Computed values

| formula | space group | case | method | remark | CBM depth below vacuum [eV] | experiment |
|---|---|---|---|---|---|---|
| wurtzite indium(III) antimonide(11-20) slab | - | thickness t = 7.0 Å | DFT (PBE) | - | 4.15 | InSb (cubic, F-43m): electron affinity 4.59 eV |
| tetragonal KLaTi2O6(1 0 0) slab | I-42m | thickness t = 5.5 Å | DFT (PBEsol) | - | 2.00 | - |
| orthorhombic CsHClF(0 1 0) slab | Ima2 | thickness t = 3.4 Å | LAK | - | 1.20 | - |
| ilmenite-type nickel(II) titanate(0001) slab | - | thickness t = 9.0 Å | DFT (PBEsol) | not the ground state | 6.41 | - |